Hg3Zn5Sn8P16 (C2) was studied in r2SCAN+rVV10, where its hydrogenic donor ionization energy E_D equals 4.5 meV, its hydrogenic donor radius equals 109.6 Å and its effective static dielectric constant seen by a point charge equals 14.5.
BeGeAs2 (I-42d) was studied in r²SCAN, where its hydrogenic donor ionization energy E_D equals 30.6 meV, its hydrogenic donor radius equals 19.2 Å and its effective static dielectric constant seen by a point charge equals 12.2.
Within r²SCAN, bismuth pyrostannate (Cc) is found to have a hydrogenic donor ionization energy E_D of 13.1 meV, a hydrogenic donor radius of 22.6 Å and an effective static dielectric constant seen by a point charge of 24.2.
Mg3N2 (Ia-3) was studied in r²SCAN, where its hydrogenic donor ionization energy E_D equals 34.4 meV, its hydrogenic donor radius equals 21.5 Å and its effective static dielectric constant seen by a point charge equals 9.7.
Ca3GeSe2S2 (P2_1) was studied in r2SCAN+rVV10, where its hydrogenic donor ionization energy E_D equals 26.1 meV, its hydrogenic donor radius equals 20.2 Å and its effective static dielectric constant seen by a point charge equals 13.3.
Within r²SCAN, Na4Mg3CdH12 (P2_1/c) is found to have a hydrogenic donor ionization energy E_D of 37.71 meV, a hydrogenic donor radius of 13.6 Å and an effective static dielectric constant seen by a point charge of 14.0.
Within r2SCAN+rVV10, Ga2Al2GeSb2Te (C2) is found to have a hydrogenic donor ionization energy E_D of 12.4 meV, a hydrogenic donor radius of 41.6 Å and an effective static dielectric constant seen by a point charge of 13.8.
ordered Ge0.25Si0.75 (P-4m2) was studied in r²SCAN, where its hydrogenic donor ionization energy E_D equals 29.6 meV, its hydrogenic donor radius equals 19.6 Å and its effective static dielectric constant seen by a point charge equals 12.3.